Simulation summary

formula, symmetry, system, method, remark, result
TiTa, "Cmmm, no. 65", -, SCAN, -, density of states N(E) averaged over approximately EF ± 0.2 eV 1.647 states/eV per atom; average Fermi velocity 3.778 10⁵ m/s
CsRbLi4Cl6, "C2/m, no. 12", "+1% biaxial strain in the (001) plane, other dimensions held", PBE, -, calculated min. direct gap 5.117 eV
Fe6SnAs, "P-6m2, no. 187", -1% biaxial strain in the (0001) plane, PBE, -, cell parameter a 5.293 Å; unit cell dimension c 4.321 Å; D_calc 8.374 g cm⁻³; mean distance to the closest neighbouring atom 2.529 Å; minimum first-shell coordination distance d_min of Fe 2.445 Å; maximum first-shell bond length around iron 2.848 Å
CoCuGaSb, "Pmc2_1, no. 26", +2% biaxial strain in the (001) plane, PW91, -, calculated electronic band gap 0.00 eV
VSiC2, "P6_3mc, no. 186", -0.75% uniaxial strain along [1-100], r2SCAN, -, density of states N(E) averaged over approximately EF ± 0.2 eV 0.467 states/eV per atom; strain energy Es 0.703 meV atom⁻¹; uniaxial tensile stress (negative in compression) -2.691 GPa
Ta2TiN3, "P-6, no. 174", -, PBE, -, ΔHf -1.29 eV/atom
HfZr3C4, Pm-3m, -2.4% biaxial strain in the (110) plane, PET-OMat-S (machine-learned potential), -, strain energy Es 23.44 meV atom⁻¹; avg. in-plane stress (+ = tension) -12.67 GPa
ordered Cs0.5K0.5, "Pm-3m, no. 221", "-3% biaxial strain in the (001) plane, other dimensions held", PBEsol, doubtful: the differences between the cells may be largely numerical noise or rounding; without LO-TO splitting, highest phonon wavenumber at q = 0 (without LO–TO splitting) 61 cm^-1
LiBaBi, P-62m, "+2% uniaxial strain along [0001], other dimensions held", SevenNet-0 (machine-learned potential), -, strain energy Es 2.521 meV atom⁻¹; uniaxial tensile stress (negative in compression) 1.135 GPa
SnSi5C6, P3m1, +2.25% biaxial strain in the (0001) plane, PET-OMat-S (machine-learned potential), -, average volume per atom 11.9 Å³/atom
CsSr2AsI2, "P-6m2, no. 187", -, PBE, -, hole effective mass (harmonic mean over directions) 0.731 m0; polycrystalline shear modulus in the Voigt-Reuss-Hill approximation 11.95 GPa; Young's modulus E in the Hill approximation 30.06 GPa; elastic constant C11 35.77 GPa; elastic constant C12 15.40 GPa
copper aluminate spinel, -, -, PBE, not the ground state, magnetization M 0.00 μ_B/atom